[rev-vdW-DF2] CH3NC(CH2)O adsorbed on the Ru(10-11) surface: net charge of the adsorbed species by Bader analysis = -0.83 e, work function shift on adsorption at 1 adsorbate per 0.93 nm² = -0.55 eV, highest harmonic vibrational frequency of the adsorbate = 3060 cm^-1
[r2SCAN+rVV10] AsH3 at the mono-H-terminated Si(111) surface, one H per topmost Si, non-dissociative adsorption, θ = 0.87 nm⁻²: net charge of the adsorbed species by Bader partitioning = 0.00 e, adsorbate-induced shift of the vacuum level = 0.02 eV
[rev-vdW-DF2] NH2NH adsorbed on O-precovered Mo(110) with 6.2 O atoms per nm², slab cell with a surface area of 1.12 nm²: net charge of the adsorbed species by Bader analysis = -0.40 e, adsorption-induced work function change = -0.80 eV, highest harmonic vibrational frequency of the adsorbate = 3362 cm^-1
[rev-vdW-DF2] CH3CH2O adsorbed on Ir(111) precovered with 11.6 F per nm², 1.03 nm² cell: net charge of the adsorbed species by Bader analysis = -0.19 e, adsorption-induced work function change = -0.98 eV, highest harmonic vibrational frequency of the adsorbate = 3035 cm^-1
[r2SCAN+rVV10] OH-adsorbed α-cristobalite SiO2 (101) surface, 4.9 single silanol groups/nm², non-dissociative adsorption, θ = 0.61 nm⁻²: net charge of the adsorbed species by Bader partitioning = -0.02 e, adsorbate-induced shift of the vacuum level = -0.07 eV, adsorbate magnetic moment, Hirshfeld spin analysis, magnitude = 0.95 μB